DFT results

formula & space group & theory & result \\
\hline
LiB$_{22}$N$_{22}$ & P-1 & r2SCAN+rVV10 & density 2.33 g/cm³; energy above the lowest-energy combination of other phases 46 meV per atom; cohesive energy of the solid 6.80 eV per atom; N(E$_F$) 0.06 per eV per atom \\
ZrTa$_2$SnC$_2$ & R3m & GGA-PBEsol & mean atomic volume 14.9 Å³ per atom \\
Re$_2$Au$_4$Al$_2$Si & I4/mmm & r²SCAN & shear modulus G 53 GPa; elastic modulus 146 GPa \\
Ga$_{24}$RhB$_7$N$_{32}$ & P1 & HSE & magnetization M 0.00 Bohr magnetons per atom \\